Computed values

compound  system  functional  remark  result
amorphous SiO$_{2}$ (4.1 F nm⁻²)  etch step (*O)SiF3 + Cl(g) → *O• + SiClF3(g) (Cl• breaking the last Si-O back bond, from the Si side; once the site has reacted with 2 HF), at a site where one Si atom starts bonded to F at 1.56, F at 1.57, F at 1.57, O at 1.60 Å, 1.45 nm² cell  rev-vdW-DF2//r2SCAN+rVV10  r2SCAN+rVV10 missed its lab check on barriers; one patch of a glass that a learned potential made; one site of one small amorphous model; semilocal DFT tends to lower or remove radicals' barriers; the surface is metastable, as it has a lower form  E(TS) − E(adsorbed state) 1.32 eV; reverse activation barrier relative to the adsorbed products 0.11 eV; E$_{a}$,overall (largest rise from any state to a later one, incl. desorption) 1.64 eV
(111) surface of germanium with every outermost atom terminated by a single hydrogen atom  etch step (*Ge)2Ge(OH)2 + H2O(g) → (*Ge)Ge(OH)3 + *GeH (H2O breaking the Ge-Ge back bond; once the site has reacted with 1 H2O), 1.25 nm² cell  r2SCAN+rVV10  -  change Δp in the outward component of the cell's electric dipole moment from the starting surface to the activated complex 0.07 e Å; Hirshfeld charge on the reacting O atom at the transition state -0.18 e; Hirshfeld charge on the reacting H atom at the transition state 0.03 e; μ$_{⊥}$(products adsorbed) − μ$_{⊥}$(initial surface) per cell, positive toward the vacuum 0.07 e Å
Al$_{2}$O$_{3}$ (amorphous) between the (111) faces of two platinum electrodes  O atom (bonded to 3 Al at 1.84 to 2.27 Å and 1 Pt at 2.12 Å; 2.5 Å into the amorphous Al2O3 from the electrode's outer plane) in a stack  PBEsol ΔSCF on r2SCAN geometries  atoms' shifts narrowly missed their lab check; one small model of the interface; the oxide's binding energies are probably too high  Fermi-level-referenced O 1s binding energy (calibrated with one measured line) 529.73 eV
a-Al$_{2}$O$_{3}$ on a-In$_{3}$GaZn$_{2}$O$_{8}$  O atom (bonded to 1 H at 1.00 Å, 1 Zn at 2.00 Å and 2 In at 2.12 to 2.49 Å; bonded to the added H; 6.6 Å into the amorphous In3GaZn2O8 from the other interface) at W on In's site with added H (charge +3; spin moment 1 μB; 7.0 Å into the amorphous In3GaZn2O8 from the interface) in a stack  r2SCAN ΔSCF on HSE06 geometries  atoms' shifts narrowly missed their lab check; one small model of the interface; the mean of any spin-split line; includes a wider rearrangement of the stack  O 1s core-electron binding energy shift (ΔCEBE), zeroed at the interior average of the amorphous In$_{3}$GaZn$_{2}$O$_{8}$ film without the defect 2.20 eV
reaction Rh(EtCp)(chd)* → Rh(cyclo[CH2CHCHCHCHCH])(EtCp)* + H* on Rh(211) precovered with 11.2 H per nm²  1.78 nm² cell, chd: 1,3-cyclohexadiene  harmonic transition-state theory on RPBE//rev-vdW-DF2  the barrier may be far too high, as the path may not begin at the reactant's lowest pose; only an estimate, as no saddle converged; may be too fast, as any rise to the separated fragments isn't counted; further bonds break past the saddle; the reactant is unbound in this method, so this means little  log10(k$_{f}$/s⁻¹) at 200 °C 3.4; log10(k$_{f}$/s⁻¹) at 300 °C 5.1; log10(k$_{f}$/s⁻¹) at 400 °C 6.4
amorphous Ga2O3  O atom (bonded to 3 Ga at 1.83 to 2.26 Å), defect-free, quenched sample 6  HSE06 on r2SCAN geometries  such values missed their lab check; a learned potential made the glass  ¹⁷O quadrupolar coupling constant C_Q 5.40 MHz
α-alumina  complex of Ga at the Al position and F at the O position (Ga$_{Al}$–F$_{O}$), charge 0, spin 1/2, about C1 symmetry, nucleus: O with 3 Al at 1.85 to 1.98 Å and 1 Ga at 2.02 Å, 2.02 Å from the atom with the most spin  HSE  this charge is never the stable one  ¹⁷O hyperfine coupling (A$_{xx}$ + A$_{yy}$ + A$_{zz}$)/3 -14.6 MHz; ¹⁷O dipolar hyperfine coupling T (A∥ = a$_{iso}$ + 2T) -2.48 MHz; ¹⁷O nuclear quadrupole coupling e²Qq/h 2.29 MHz; asymmetry of the EFG tensor 0.62; Voronoi spin population of the atom 0.013 electrons; site-projected net spin of s character (PAW sphere) 0.002 electrons
amorphous Ga-Zn mixed oxide with a molar Ga-to-Zn ratio of 1:5  O atom (neighbours Zn at 1.96 Å (which has 4 O), Zn at 1.99 Å (3 O), Zn at 2.06 Å (4 O), Zn at 2.10 Å (5 O); 2.49 Å from the defect) at an O vacancy (charge 0; the missing O was bonded to 1 Ga and 2 Zn; nearest metals Zn at 1.6 Å, Zn at 1.6 Å, Ga at 1.6 Å, Zn at 3.2 Å and Zn at 3.4 Å), 1 eV broadening, energy scale calibrated to ZnO's measured peak  r2SCAN with a full core hole  such values missed their lab check; a learned potential made the glass  O K-edge absorption onset at a cross section of 0.25 Mb 531.16 eV; E$_{centroid}$ (O K-edge XAS, 528–548 eV) 538.66 eV; O K-edge XANES peak energy (peak 1 of 3) 534.4 eV; hν at the 2nd of 3 O K-edge absorption maxima 540.5 eV; energy of the 3rd of 3 peaks in the O K-edge XAS spectrum 543.1 eV